Simulation summary

According to r2SCAN, Ni2PtCu (space group I-4m2, tetragonal) has a nickel 3d density of states at the Fermi energy per eV per nickel atom of 0.99, a platinum 5d density of states at the Fermi energy per eV per platinum atom of 0.50 and a copper 3d density of states at the Fermi energy per eV per copper atom of 0.26.